Compound  Symmetry  Case  Theory  Remark  Result
VTi₄N₄  I4/m  -  PET-OMat-S (machine-learned potential)  without LO-TO splitting  ω_max(Γ) 645 1/cm
Ni₃Mn₃Fe  R3m  +0.8% axial strain in the [0001] direction  DFT (r2SCAN)  -  a-axis length 2.438 Å; unit-cell edge length c 42.42 Å; ρ_calc 9.051 g cm⁻³; average distance from each atom to its closest neighbor 2.399 Å; shortest Fe–neighbor distance in the first coordination shell 2.356 Å; longest Fe–neighbour distance in the first coordination sphere 2.508 Å
Nb3WSi2C6  P3m1  -  BEEF-vdW  -  heat of formation 0.16 eV per atom
Lu2Pt2In  P4/mbm  -  DFT (r2SCAN)  doubtful  mean density of states in a window of roughly ±0.2 eV centred on EF 0.444 states/eV per atom